Computed values

Sc (scandium) (P63/mmc), decohesion between adjacent (11-20) planes, cleaved between atomic layers spaced 1.67 Å apart by r²SCAN (remark: not checked against measurements; a lower, probably false magnetic state was set aside) -> relaxed work of separation W_sep in the 1×1 surface cell (both surfaces combined) 2.70 J/m², unrelaxed cleavage energy (total for both faces) 2.79 J/m², peak tensile stress in unrelaxed cleavage 12.2 GPa, displacement jump at peak traction 0.9 angstrom, unrelaxed cleavage energy per broken bond 0.43 eV
gaseous SnH2(thf), name: dihydrido(tetrahydrofuran)tin by binary-encounter-Bethe (BEB) theory on Hartree-Fock orbitals with an ωB97M-V threshold (remark: this method missed its lab check) -> total electron-impact ionization cross section at the peak 16.3 Å²
bare wurtzite ZnO(10-10), ordered monolayer of the phosphonic acid C12H27O3P (R-PO(OH)2 → RPO3H* + H*, R = dodecyl, H* on a surface anion), 2.98 molecules per nm², 1 per cell by rev-vdW-DF2 (remark: this kind of calculation missed its lab check; such changes were mostly too negative) -> ΔWF upon coating (vacuum-level offset, band bending not included) -0.62 eV
NiSi (nickel monosilicide) (Pnma), random substitution of nickel by silver, c = 3.1/100 per lattice site, or 6% relative to Ni sites only by GGA-PBEsol -> rms displacement u_rms of atoms from their lattice sites 0.08 angstrom, ε_max, largest principal strain against the volume-matched perfect crystal, in any cell, ±2 pp 1.4 %
a-InGaZnO (In:Ga:Zn = 1:3:6), Ga atom (with a share of the trapped electrons; neighbours O at 1.88, 1.92 and 1.93 Å; nearest metal Zn at 2.51 Å; 1.66 Å from the defect) at an O vacancy holding one H (charge -1; as H on metal; the missing O was bonded to 1 In, 1 Ga and 2 Zn; nearest metals Zn at 1.5 Å, Ga at 1.7 Å, Zn at 2.0 Å, In at 2.6 Å and Ga at 3.5 Å) by r²SCAN (remark: not checked against measurements; a learned potential made the glass; metals trap two of the electrons, and in HSE06 such forms are almost never as stable as charge +1; without the cell's charged background, about 0.2 eV higher per unit of positive charge; with the core hole its sign may differ) -> Ga 1s binding energy shift in the initial-state approximation, relative to the Ga mean in the pristine film 0.08 eV, initial-state Ga 1s core-level binding energy shift relative to the same atom in the defect-free structure 0.09 eV
post-reactive complex for Al(C2H5)(CH3)2 + Zn(C2H5)2 → Al(C2H5)2(CH3) + Zn(C2H5)(CH3) (ligand exchange, gas phase), multiplicity = 1 by ωB97X-D3(BJ) -> r_Al–C (bond cleaved in the reaction) 2.17 angstrom, Mayer bond index of the Al-C bond that the reaction cleaves 0.51, r_Zn–C (bond cleaved in the reaction) 3.71 angstrom, Mayer bond index of the Zn-C bond that the reaction cleaves 0.00, aluminum–carbon distance for the bond that the reaction forms 1.97 angstrom, Mayer bond index of the Al-C bond that the reaction creates 1.06
wurtzite aluminum nitride, Be-Ge pair (Be_{Al}–Ge_{Al}), charge -1, spin 1/2, about Cs symmetry, nucleus: Al with 4 N at 1.89 to 1.90 Å, 5.19 Å from the atom with the most spin, mean of 2 alike by HSE (remark: this charge is never the stable one) -> quadrupole coupling constant CQ(²⁷Al) 1.91 MHz, EFG asymmetry parameter η 0.50, Voronoi atomic spin population ρ 0.005 electrons, integrated s spin density inside the atomic PAW sphere 0.002 electrons, p contribution to the site's PAW-sphere spin magnetisation 0.001 electrons
hydrogen adatom on Al-terminated RuAl(100) bearing 7.4 preadsorbed Al atoms per square nanometre, slab cell with a surface area of 1.07 nm² by RPBE//rev-vdW-DF2 (remark: the same calculation in rev-vdW-DF2 missed its lab check on clean surfaces; the clean surface was searched harder than the layer) -> adsorption energy difference from the bare surface (positive if weaker) 0.34 eV
bare monoclinic HfO2(001), ordered monolayer of the carboxylic acid C12H22O2 (R-COOH → RCOO* + H*, R = undec-10-enyl, H* on a surface anion) by r²SCAN+rVV10 on rev-vdW-DF2 geometries (remark: not checked against measurements; the surface may rebuild to a lower form; a small difference, which magnifies errors; at one density or more, includes a rearrangement of the surface) -> reaction energy ΔEr per molecule inserted into the monolayer (from 2.53 to 3.79 molecules/nm², negative if downhill) -3.2 eV
GaSb (space group F-43m) doped with 5.5×10²⁰ cm⁻³ Ca occupying 3.12% of the Ga sublattice, neutral dopants in periodic images, cell of undoped host at r2SCAN+rVV10, 3m, no SOC by LAK on r²SCAN geometries (remark: not checked against measurements; another form is close in energy, and other methods may prefer it) -> position of the L conduction-band minimum relative to Ec before doping 0.126 eV, doping-induced shift of the L valley relative to the conduction band edge -0.043 eV, height of the valley at 0.81 of the Γ-to-X distance above the bottom of the conduction band in the pure host 0.455 eV, energy shift upon doping of the conduction valley at 0.81 of the Γ–X distance, measured from the band edge -0.110 eV
hydroxylated (0001) slab of hexagonal La2O3 bearing 10.0 OH per square nanometer of surface, reaction O-H* + TiCl4 → O-TiCl3* + HCl (first ligand exchange), in-plane supercell area 1.20 nm² by r²SCAN+rVV10 (remark: the saddle covers only part of the step) -> d(H–Cl) at the TS (bond formed) 1.90 angstrom, d(Ti–O) at the TS (bond formed) 1.68 angstrom, transition-state interatomic distance of the O–H bond broken in the reaction 1.02 angstrom, transition-state interatomic distance of the Ti–Cl bond broken in the reaction 3.71 angstrom, minimum possible magnitude of the imaginary frequency at the saddle point 61 cm^-1
zinc-blende SiGe (F-43m), Y atom occupying a Si lattice site, an ordered alloy, charge 0, spin 1/2, about Cs symmetry, nucleus: Si with 4 Ge at 2.39 to 2.40 Å, 5.5 Å from the atom with the most spin, mean of 3 alike by r²SCAN on HSE06 geometries (remark: sensitive to the k-mesh) -> Voronoi atomic spin population ρ 0.029 electrons
aqueous conversion of [GaI2(H2O)4]⁺ (octahedral, singlet) to [GaI2(H2O)2]⁺ (tetrahedral, singlet), water in the balanced reaction taken as liquid by r²SCAN-D4/SMD//B3LYP-D4 with no outer waters (remark: not checked against measurements) -> standard free energy change ΔG° at 25 °C 11.1 kJ mol⁻¹
a regular Si-Si bond with added H and OH near the interface of SiO2 on Si(001) (model 3), 1.6 Å into the Si from interface 1 by HSE (remark: one site in one model; a metastable level; a lower structure may be missing; its rebonding leaves an atom further out short of a bond; its depth differs with its charge; this method missed its lab check) -> thermodynamic charge-state transition energy (+2/+1) from the top of the silicon valence band 0.35 eV
bare amorphous Al2O3, one impact of a neutral 50 eV Ar atom, incident along the normal, aimed at a point 0.1 Å from the highest Al atom, on a line that passes 0.10 Å from Al 0.5 Å below the top and 1.69 Å from O at the top, slab at 0 K, depths below the host's highest atom, negative above it by r²SCAN molecular dynamics (remark: one trajectory, not a mean; a learned potential made the glass) -> potential energy change at 259 fs 15.75 eV
InSb (space group F-43m) doped with 9.0×10²⁰ cm⁻³ Mg occupying 6.25% of the In sublattice, ordered neutral dopants, r2SCAN+rVV10 lattice parameters of the pristine host, spin-orbit coupling neglected by r²SCAN (remark: not checked against measurements) -> VBM position above EF in the charged, jellium-compensated undoped cell with the same hole count 0.305 eV
a 6-atom Rh cluster on bare IrO2(110), lowest flat-lying form by r²SCAN+rVV10 (remark: the thin slab distorts) -> shortest Rh-Rh distance in the cluster 2.43 angstrom, closest contact with a surface O atom 2.00 angstrom, net Bader charge of the cluster 2.05 e, cluster net spin magnetic moment from Hirshfeld analysis 0.1 Bohr magnetons, energy to detach the cluster from the support with its shape held frozen (positive if bound) 14.15 eV
Au (gold) (Fm-3m), B interstitial, in 1 bar B2H6 + 1 bar H2, provided no compound precipitates by PBEsol on rescaled r²SCAN geometries (remark: the same calculation in r2SCAN missed its lab check on heats of solution; beyond the dilute limit, so only a formal value) -> log₁₀ solubility of B (B/host atomic ratio) at 800 °C -1.3
GaN(10-10) (clean surface), C atom (in C2H5; bonded to 2 H and C, and to Ga of the surface; one of 2 alike) of reacted AlEt3 (split into C2H5Al (on Ga and N) and 2 × C2H5 (on Ga)), surface coverage 1.01 nm⁻² by PBEsol ΔSCF on r²SCAN+rVV10 geometries (remark: not checked against measurements; other products may be lower) -> C 1s binding energy minus that of C with bonds to 2 H, C and Al in triethylaluminium vapour -0.73 eV
uncovered GaP (110) crystal face, etch step *GaF2 + F2(g) → *GaF2-F + F (on 1 P), where F is shared with Ga (F2 splitting its F-F bond; once the site has reacted with 2 F2), A_cell = 1.25 nm² by HSE06-D3(BJ)//r²SCAN+rVV10 (remark: a surface atom is also pulled from its site; its k-points omit Γ, so the gap may be too wide) -> calculated E_gap (thin slab, incl. surface states, products adsorbed) 2.28 eV
diamond cubic silicon (Fd-3m), C-Te pair (C_{Si}–Te_{Si}), charge +1, spin 1/2, about C3v symmetry, nucleus: Si with 4 Si at 2.35 to 2.36 Å, 8.29 Å from the atom with the most spin, mean of 3 alike by PBEsol on HSE06 geometries (remark: sensitive to the k-mesh; the isotropic part lacks core polarization) -> ²⁹Si a_iso -4.05 MHz, axial spin-dipolar term b of the ²⁹Si A-tensor (A∥ = a_iso + 2b) 0.25 MHz
amorphous In-Ga-O with In:Ga = 2:1, O atom (bonded to 2 In and 1 Ga; 3.78 Å from the defect) at interstitial H (charge -1; as a hydroxyl; nearest metals In at 2.6 Å, In at 2.6 Å, Ga at 2.8 Å, Ga at 2.9 Å and In at 2.9 Å) by LAK on r²SCAN geometries (remark: such values missed their lab check; a learned potential made the glass; it may ionize in a larger cell; metals trap two of the electrons, and in HSE06 such forms are almost never as stable as charge +1; includes a lasting rearrangement of the glass) -> ¹⁷O quadrupolar coupling constant C_Q 4.83 MHz
inward B diffusion at Al-terminated θ-CuAl2(001), 1.4 B/nm², most stable site at depth ≤ 2.15 Å → most stable site at 2.15–5 Å depth by BEEF-vdW on rescaled rev-vdW-DF2 geometries (remark: not checked against measurements) -> overall electronic energy barrier (w/o ZPVE) 0.34 eV
θ-TaN(0001), with a full layer of NH in the places of the next N, reaction N-Ta(NtBu)(NEt2)2* + H → N-Ta(NtBu)(NEt2)* + HNEt2 (ligand's removal by a hydrogen atom; following N-H* + Ta(NtBu)(NEt2)3 → N-Ta(NtBu)(NEt2)2* + HNEt2; the grafted Ta is bonded to one N of the surface), in-plane supercell area 0.89 nm² by rev-vdW-DF2//r²SCAN+rVV10 (remark: not checked against measurements; its electronic state is in doubt) -> transition-state energy relative to the adsorbed state 0.89 eV, apparent activation energy (TS relative to the separated reactants) -0.33 eV, energy barrier of the reverse surface reaction, from adsorbed products 2.78 eV
cyclo[CCH(O)CH2CH2CCHCHCH]* → CHCHCCH(O)CH2CH2CCH* on Rh(100) by harmonic transition-state theory on RPBE//rev-vdW-DF2 -> log10 of the forward rate constant in s⁻¹ at 200 °C 5.2, log10 of the forward rate constant in s⁻¹ at 300 °C 6.6, log10 of the forward rate constant in s⁻¹ at 400 °C 7.7, 300 °C reverse rate constant, log10(k/s⁻¹) 2.0
a-InGaZnO (In:Ga:Zn = 2:3:1), In atom (bonded to 4 O and 1 H; to 5 O without the defect; 2.13 Å from the defect) at an O vacancy holding one H (charge +1; as H on metal; the missing O was bonded to 3 In; nearest metals In at 2.0 Å, In at 2.1 Å, In at 2.4 Å, Ga at 3.1 Å and Zn at 3.3 Å) by LAK on r²SCAN geometries (remark: such values missed their lab check, which had only other elements; a learned potential made the glass) -> quadrupole coupling constant C_Q of ¹¹⁵In 107 MHz
F/4H-SiC(11-20) at 22.4 F per nm², starting from the bare surface, 1.07 nm² slab cell by HSE06//r²SCAN+rVV10 (remark: a rebuilt layer, which a real surface needn't reach; r2SCAN+rVV10 missed its lab check on level shifts) -> HOMO level of the slab's upper half relative to vacuum -7.38 eV, E_LUMO − E_vac for the upper half of the slab -4.70 eV
amorphous Al2O3 on an amorphous SiO2 substrate, O atom (bonded to 3 Al at 1.78 to 1.83 Å; 2.5 Å from the defect's centre; 0.6 Å into the amorphous Al2O3 from the interface) at interstitial H (charge -1; 1.4 Å into the amorphous SiO2 from the interface) in a stack by HSE06 ΔSCF (remark: atoms' shifts narrowly missed their lab check; one small model of the interface) -> ΔEB(O 1s) referenced to the average line position inside the a-Al2O3 layer without the defect -0.13 eV
Cu (copper) (Fm-3m), brittle cleavage along a (111) sheet of Al solutes occupying Cu lattice sites, 18.09 Al atoms/nm² (1 per primitive in-plane cell), charge-neutral supercell, cleaved between atomic layers 2.06 Å apart by r²SCAN+rVV10 on r²SCAN geometries (remark: the same calculation in r2SCAN missed its lab check) -> E_seg per Al atom (bulk → relaxed cleavage surface, negative values weaken cohesion) -0.25 eV, relaxed (W_sep − W_sep,pure)/W_sep,pure -19.3 %
(0001) surface of β-Si3N4 bearing 6.0 NH2 and 6.0 NH per square nanometer, band of the Si-N stretch of NH2 bonded to Si (mixed with the motion of the slab's own bonds; one mode per cell) at the reacting site after the step N-HfCl2(NH2)* + NH3 → N-HfCl(NH2)2* + HCl (earlier: HfCl4 binds at N-H and loses Cl as HCl, then NH3 replaces the grafted group's Cl with NH2, releasing HCl), 1.5 nm² per periodic cell by r²SCAN+rVV10 (remark: the product may have lower forms; less sure, as it couples to atoms that were held) -> proportion of the band due to the named motion 59 %
a-SiOₓ (x = 1.75, Si40O70 model), reaction Si-O + H2 → Si-H + H-O of one molecule with one Si-O bond, for the bond with the lowest-energy transition state found by r²SCAN+rVV10 (remark: barely checked against measurements; the glass is a bond-switching model; probably about 0.2 eV too low, to judge by coupled cluster on molecules) -> transition-state energy above the molecule's lowest state beside the bond 1.91 eV
Mo3Al (Pm-3n), Nb impurity, rich limits from the elemental reference phases or the onset of spontaneous vacancy formation, neglecting secondary compound phases by r²SCAN (remark: this method missed its lab check; this route is in doubt) -> equilibrium activation energy Q for diffusion via Mo vacancies in the Mo-rich limit, measured from its lowest-energy site 6.85 eV, Q (V_Mo mechanism, equilibrium, Al-rich, from the most stable site) 6.50 eV